{"formula": "Nb5Te4", "sg": "I4/m, No. 87", "case": "Mn-for-Nb substitution (Mn_Nb) (7-fold site), site fraction 1/15", "xc": "DFT (r2SCAN)", "remark": "doubtful: the cells may differ in a second way, such as a distortion that only some of them made, so their differences needn't come from the stated change", "average of the 7 shortest interatomic distances from the doping site [angstrom]": 2.900}